We ran DFT-r2SCAN on Fe_i in a-SiCN:H ([H] = 39 at.%) (charge -1, mean over cells' lowest sites) (remark: this method missed its lab check; the glass is a bond-switching model) and found that its distance from Fe to its nearest atom is 1.75 Å.
When Fe_i in amorphous HfO2 (charge +3, mean over cells' lowest sites) is calculated with DFT-r2SCAN (remark: this method missed its lab check; a learned potential made the glass), the distance from Fe to its nearest atom is 1.86 Å.